{"compound": "Pr3AsS5Cl2", "space_group": "Cc", "system": "at 600 kelvin", "method": "r2SCAN", "frequency below which heat is carried in 100 nm grains (50%) [cm-1]": 35, "frequency below which heat is carried in 100 nm grains (90%) [cm-1]": 121}
{"compound": "Mn2Ta2O7", "space_group": "C2/m", "method": "r2SCAN+U", "mean on site force constant (Mn) [N/m]": 125, "mean on site force constant (Ta) [N/m]": 712, "mean on site force constant (O) [N/m]": 236}